Simulation summary

Within r²SCAN+rVV10, a (103)-oriented GaIn4N5 surface [P21] is found to have an E_surf of 1.77 J m⁻².
Within r2SCAN meta-GGA, Ge4WO11 [P-1] is found to have a compression modulus of 203 GPa.
Pd2SeI2 [P41212] was studied in r2SCAN meta-GGA, where its magnetic moment per atom equals 0.00 μ_B/atom.
Within r2SCAN meta-GGA, NbSnBaRbO6 [F-43m] is found to have a ρ_calc of 6.45 g/cm3, a ΔE vs. competing phases of 16 meV per atom and a cohesive energy per atom of 5.54 eV/atom.
ScNb3O6 [P6322] was studied in SCAN, where its ρ_calc equals 5.80 g/cm3.
MnMo2B2 [P4/mbm] was studied in r2SCAN meta-GGA, where its compression modulus equals 276 GPa.
Within PBE0, Lu3Al5O12 [Ia-3d] is found to have an ε_inf of 3.31, a frequency of the softest optical mode at the Brillouin-zone center of 87 cm⁻¹ and a max. Gamma-point phonon frequency (incl. LO/TO splitting) of 886 cm⁻¹.
Within r²SCAN+rVV10, NiAs-type magnesium selenide [P63/mmc] is found to have an atomic volume of 20.4 Å^3/atom.
Within r²SCAN+rVV10, Sc2AgLiS4 [Imma] is found to have a compression modulus of 74 GPa.
Within r²SCAN+rVV10, BiCuOSe [P4/nmm] is found to have a magnetic moment per atom of 0.00 μ_B/atom.
BaCo(SO4)2 [C2/m] was studied in r²SCAN+U, where its rigidity modulus equals 28 GPa and its Young's modulus E equals 71 GPa.
Within r2SCAN meta-GGA, SnCo3Ge2 [P6/mmm] is found to have a formation energy from the elements of -0.06 eV/atom.
ScTeI [Pmmn] was studied in HSE06 hybrid DFT, where its computed smallest direct band-gap energy E_g,dir equals 1.37 eV and its computed band gap with SOC equals 1.09 eV.
CaPdO3 [Cmcm] was studied in fully quasi-harmonic phonons in HSE06 (with r²SCAN's k-mesh correction), where its directionally averaged coefficient of linear thermal expansion at room temperature from HSE06 within the full quasiharmonic approximation equals 8.3 ppm/°C.
Within r²SCAN+DMFT at 600 K with no U on the anions, CrPdLiO4 [Imma] (double counting: following, bands: r2scan, kelvin: 600, wavelength: 633) is found to have a solar absorptance α_s of a 200 nm thick film (DMFT) of 65 %.
Sn3RhCo3Ge3Te6 [R-3] was studied in r2SCAN meta-GGA, where its compression modulus equals 84 GPa.
Sc3ZnAl7Ge [Cmcm] was studied in r2SCAN meta-GGA, where its atomic volume equals 17.1 Å^3/atom.
AlTi3O [Cmcm] was studied in r2SCAN meta-GGA, where its magnetic moment per atom equals 0.00 μ_B/atom.
Within r2SCAN meta-GGA, AgCu2TaTeSe3 [Cm] is found to have a rigidity modulus of 18 GPa and a Young's modulus E of 45 GPa.
Ru2ThP2 [Pnma] was studied in HSE06 hybrid DFT, where its computed E_g equals 0.56 eV.
Within Boltzmann equation in PET-OMat, on a structure that the potential relaxed and DFT didn't, LiFeO2 (lithium iron(III) oxide) [R-3m] (temperature: 300) is found to have a fractional contribution of the wave-like channel to κ_ph at room temperature from the BTE using a machine-learning potential (MLP) of 5.96 %, a four-phonon scattering rate normalized to the total rate for heat-carrying phonons at room temperature (BTE with MLP force constants) of 15.9 %, a κ-weighted median phonon MFP (MLIP, BTE, 300 K) of 10.9 nm, an a-axis lattice thermal conductivity at room temperature (BTE, machine-learned potential) of 8.19 W m⁻¹ K⁻¹, a κ_lat along the b axis at room temperature from the phonon Boltzmann equation with a machine-learned potential of 8.19 W m⁻¹ K⁻¹ and a κ_ph ∥ c (300 K, BTE, ML potential) of 3.64 W m⁻¹ K⁻¹.
SO2Cl2 [Fdd2] was studied in HSE06+D3, where its atomic volume equals 21.5 Å^3/atom.
KMn4As3 [P4/mmm] was studied in r2SCAN meta-GGA, where its ρ_calc equals 4.55 g/cm3, its ΔE vs. competing phases equals -38 meV per atom and its cohesive energy per atom equals 3.36 eV/atom.
The (102) surface of Be2GeSiN4 [I-42m] was studied in r2SCAN meta-GGA, where its ionization energy equals 6.31 eV.